{"compound": "V-Cr-Mn compound V4Cr2Mn3", "space_group": "P-3m1", "method": "hybrid DFT (HSE06)", "mean density of states in a window of roughly ±0.2 eV centred on EF [states/eV per atom]": 0.386}
{"compound": "magnesium zinc sulfide MgZn3S4", "space_group": "I-42m", "system": "chlorine at the sulfur position (ClS), 1 in 16", "method": "DFT (r2SCAN)", "calculated energy gap between occupied and unoccupied states [eV]": 0.000}
{"compound": "Pd-Ni compound Pd3Ni7", "space_group": "C2/m", "system": "(100) surface, 6.4 Å film", "method": "DFT (PBEsol)", "mean NN distance [Å]": 2.466, "vertical distance between the film's topmost and bottommost nuclei [Å]": 5.009, "closest atom–atom distance [Å]": 2.407}
{"compound": "hafnium aluminum carbide HfAlC2", "space_group": "P4/mmm", "system": "(110) surface, 11.3 Å film", "method": "HISS", "work function Φ [eV]": 4.6}
{"compound": "titanium vanadium tin sulfide TiVSn2S8", "space_group": "P2/m", "system": "two-dimensional structure, 2 layers", "method": "HSE06+D3(BJ)", "ionization potential [eV]": 6.9}
{"compound": "niobium vanadium oxide NbVO5", "space_group": "Pnma", "system": "hafnium at the niobium position (Hf(Nb)), 1 in 4", "method": "DFT (r2SCAN)", "highest spin magnetic moment among all atomic sites [μB]": 0.269}
{"compound": "Ti-Ni-Cu compound TiNi4Cu3", "space_group": "Fmmm", "system": "vanadium at the titanium position, 1 in 4", "method": "DFT (r2SCAN)", "mean density of states in a window of roughly ±0.4 eV centred on EF [states/eV per atom]": 0.647}
{"compound": "Cs2ZnF5", "space_group": "P4/mmm", "system": "neutral H interstitial, 32-atom cell", "method": "DFT (r2SCAN)", "maximum change in position of a host atom [Å]": 1.343}
{"compound": "Y-Ir-Bi compound YIrBi", "space_group": "P31m", "method": "hybrid DFT (HSE06)", "mean density of states in a window of roughly ±0.4 eV centred on EF [states/eV per atom]": 0.347}
{"compound": "Zr4InSiC2", "space_group": "P-6m2", "method": "DFT (PBEsol)", "remark": "without LO-TO splitting", "maximum zone-center phonon frequency (no LO-TO splitting) [cm^-1]": 574}
{"compound": "strontium platinum aluminum silicide SrPtAl2Si", "space_group": "I4mm", "method": "DFT (PBEsol)", "mean density of states in a window of roughly ±0.4 eV centred on EF [states/eV per atom]": 0.355}
{"compound": "LiNi2IO6", "space_group": "R3", "system": "neutral I vacancy, 40-atom cell", "method": "DFT (PBEsol)", "highest spin magnetic moment among all atomic sites [μB]": 1.390}
{"compound": "yttrium silver sulfide YAgS2", "space_group": "P3m1", "system": "(11-20) surface, 6.0 Å film", "method": "DFT (r2SCAN)", "calculated Eg [eV]": 2.3}
{"compound": "Ca2CrPO7", "space_group": "Cm", "method": "hybrid DFT (HSE06)", "remark": "doubtful", "calculated largest gap near EF [eV]": 2.343}
{"compound": "tantalum manganese silicide TaMn2Si", "space_group": "Fm-3m", "method": "SevenNet-0 (machine-learned potential)", "cell volume per atom [A^3/atom]": 13}
{"compound": "β-strontium orthosilicate", "method": "TM", "remark": "doubtful: it includes the strain energy of another functional's geometry", "formation energy per atom [eV atom⁻¹]": -3.2, "lab value": "formation enthalpy -2329 kJ/mol (monoclinic)"}